{"formula": "Zr2Pt2S2Te5Se", "sg": "Cm", "xc": "HSE06+D3(BJ)", "remark": "doubtful: it includes the strain energy of another functional's geometry", "ΔH_mix relative to ZrPtSSe₃ (Pm) and ZrPtSTe₃ (Pm) [meV atom⁻¹]": 24.98}